PBE+D3(BJ) predicts that CuPt-ordered In₀.₅Ga₀.₅Sb (remark: doubtful: it includes the strain energy of another functional's geometry) has a formation energy of 0.0 eV/atom. PW91 predicts that ordered Na₀.₅Li₀.₅TaO₃ (R3) (remark: doubtful: it includes the strain energy of another functional's geometry) has a formation energy of -2.7 eV/atom. As measured, SiC (cubic, beta, F-43m) has a formation enthalpy of -65.3 kJ/mol (298.15 K). PET-OMat-S (machine-learned potential) gives silicon carbide (Iba2) a formation energy of 0.4 eV/atom. GGA-PBE gives ZrTiNbN₃ (Imm2) (remark: doubtful: it includes the strain energy of another functional's geometry) a formation energy of -1.4 eV/atom. MACE-MPA-0 (machine-learned potential) predicts that ordered In₀.₅Ga₀.₅ScO₃ (Cm) has a formation energy of -2.7 eV/atom. As measured, HfSi (Pnma) has a formation enthalpy of -34 kcal/mol (298 K, listed as formation energy). PET-OMAD-S (machine-learned potential) predicts that HfSi (P63/mmc) has a formation energy of -0.5 eV/atom. LDA predicts that AsSbSeTe₂ (R3m) (remark: doubtful: it includes the strain energy of another functional's geometry) has a formation energy of -0.1 eV/atom. PET-OMat-S (machine-learned potential) predicts that ordered AlSb₀.₂₅As₀.₇₅ (P4̄3m) has a formation energy of -0.4 eV/atom.